{"formula": "SnWSe4", "sg": "P-6m2", "xc": "rev-vdW-DF2", "density of states within about 0.2 eV of the Fermi level [states/eV per atom]": 0.319}
{"formula": "ZrTiSiGe", "sg": "Pmm2", "case": "+3% uniaxial strain along [100]", "xc": "DFT-PBEsol", "lattice constant a [Å]": 3.881, "lattice constant b [Å]": 3.785, "lattice constant c [Å]": 4.528, "density [g/cm³]": 5.988, "mean distance to the nearest neighbour [Å]": 2.710, "shortest distance from Ge to its first shell of neighbours [Å]": 2.710}
{"formula": "WMoS4", "sg": "P-6m2", "case": "+1% (0001) biaxial strain", "xc": "PBE+D3(BJ)", "lowest optical phonon at the zone centre (negative if imaginary) [cm⁻¹]": 31.88}
{"formula": "TaCo2Ag", "sg": "Fm-3m", "xc": "PET-OMat-S (machine-learned potential)", "shear modulus (Hill average) [GPa]": 54.74, "Young's modulus (Hill average) [GPa]": 150.1, "elastic constant C11 [GPa]": 222.1, "elastic constant C12 [GPa]": 180.3, "elastic constant C44 [GPa]": 101.9, "Poisson's ratio (Hill average)": 0.371}